Computed values

the reaction SiHCl3* → SiHCl2* + Cl* on Si-terminated NbSi2(10-12) precovered with 16.9 Nb per nm², 1.53 nm² cell; harmonic transition-state theory on r2SCAN+rVV10//rev-vdW-DF2 (remark: the same calculation in rev-vdW-DF2 missed its lab check on clean surfaces' barriers; the surface itself rearranges; the layer rearranges into a lower form than its reference; an adsorbed state may be short-lived; it may split as it lands; counts from the reactant's rearranged layer; the layer is metastable; the path may rise further; only an estimate, as no saddle converged; may be too fast, as any rise to the separated fragments isn't counted; a reactant or product has no intact minimum); log10 of the forward rate constant in s⁻¹ (200 °C): 9.5; log10 of the forward rate constant in s⁻¹ (300 °C): 10.0; log10 of the forward rate constant in s⁻¹ (400 °C): 10.3
bare Au(100) following sulfur adsorption, 3.0 × 10¹⁴ cm⁻² S added, reaction H2S(g) → S(surface) + H2(g), 1.34 nm² cell; RPBE//r2SCAN+rVV10 (remark: r2SCAN+rVV10 missed its lab check); mean reaction energy (from zero up to this coverage): -0.08 eV
calcium fluoride (CaF2) in Fm-3m, diffusion of interstitial B, path: the lowest for long-range travel, charge -1; r2SCAN meta-GGA (remark: a rival form or path lies close; not checked against measurements); migration volume (positive if pressure raises the barrier): -0.4 Å³
polar o-phase (Pca21) Hf0.5Zr0.5O2 (111) layer between two grounded Pt (111) contacts, 6 cation planes thick, ordered alloy, fcc Pt strained to fit the film, abrupt single-domain model, polarization counted from cubic fluorite, with 1/2 O added for each outermost cation at its top interface; RPBE on r2SCAN+rVV10 geometries (remark: not checked against measurements; an electrode reconstructed; such voltages were far off in lab checks, mostly with the wrong sign); built-in voltage (top electron barrier minus bottom, at zero displacement field): 0.75 V
clean ZrN(100) slab, etch step *NH2 + *NH → *N + NH3(g) (NH3 forming from NH2 and a neighbouring NH; once the site has reacted with 3 HF), 1.36 nm² cell; r2SCAN+rVV10 (remark: not checked against measurements; its electronic state is in doubt; other bonds change too; the initial surface may have a lower form); reaction energy (to the separated products, at the best site found): 0.81 eV
gaseous Mo(CO)5(thf), name: pentacarbonyl(tetrahydrofuran)molybdenum; G0W0@ωB97X-D3(BJ)//ωB97X-D3(BJ) (remark: not checked against measurements); binding energy of occupied level 13 (counted from the highest, with levels of like energy grouped): 15.2 eV; binding energy of occupied level 14 (counted from the highest, with levels of like energy grouped): 15.5 eV; binding energy of occupied level 15 (counted from the highest, with levels of like energy grouped): 15.8 eV; binding energy of occupied level 16 (counted from the highest, with levels of like energy grouped): 15.9 eV; binding energy of occupied level 17 (counted from the highest, with levels of like energy grouped): 17.6 eV; binding energy of occupied level 18 (counted from the highest, with levels of like energy grouped): 17.9 eV
iridium (Ir) in Fm-3m, N adatom on the (111) surface, unreconstructed, with the B step (close-packed, with a triangular microfacet), on the vicinal (332) surface with terraces 12.5 Å wide, one N per 8.1 Å of step, with N at the step, bonded to 1 Ir of the terrace, 1 Ir of the step's edge and 2 Ir of the step's foot; DFT (PBEsol) (remark: not checked against measurements; on a coarse k-mesh; may be a saddle); energy above its best site at the step: 0.91 eV
wurtzite gallium(III) nitride in P63mc, (Zn_Ga–Cd_Ga) defect complex, net spin 1 μB at charge -1 and 0 μB at charge -2, in a metastable form at charge -2; r2SCAN meta-GGA (remark: the pair isn't bound at some charges; such values missed their lab check); relaxation energy (charge -1, from the geometry of charge -2): 0.27 eV; Huang Rhys factor (charge -1, from the geometry of charge -2): 5.2; effective phonon energy (charge -1, along the -1/-2 configuration coordinate): 35 meV; relaxation energy (charge -2, from the geometry of charge -1): 0.31 eV; Huang Rhys factor (charge -2, from the geometry of charge -1): 5.7; effective phonon energy (charge -2, along the -1/-2 configuration coordinate): 40 meV